1. 1T-S₂Ti, two-dimensional structure, 1L nanosheet: rev-vdW-DF2 formation energy -1.39 eV/atom
2. GeInSbTe₄, two-dimensional structure: r2SCAN lattice constant a 4.266 Å, height between the outermost atoms 10.58 Å